Computed values

α-AlF₃(112̄0) surface, reaction Al* + 3 F* + SiH4(g) → Al vacancy + AlHF2(g) + SiH3F(g) at a top Al atom (originally bonded to 5 F), simulation cell with a 1.39 nm² cross-section parallel to the surface
functional: HSE06-D3(BJ)//r2SCAN+rVV10
remark: r2SCAN+rVV10 missed its lab check on which materials etch
overall reaction energy per atom removed: 4.35 eV

HfF₄ (100) with one HfF₄ unit added, reaction Hf* + 4 F* + 4 Al(CH3)3(g) → Hf(CH3)4(g) + 4 AlF(CH3)2(g) at the added Hf atom (originally bonded to 6 F), simulation cell with a 1.52 nm² cross-section parallel to the surface
functional: rev-vdW-DF2//r2SCAN+rVV10
remark: r2SCAN+rVV10 missed its lab check on which materials etch
overall reaction energy per atom removed: 2.59 eV